First-principles data

Task: estimate the DFT-r2SCAN result for MoRu₅ (Cmmm, #65).
Answer: compression modulus 321 GPa

Task: estimate the DFT (LDA) result for Au₂Al₂GeO₆ (C2/m, #12).
Answer: me* 0.60 m_e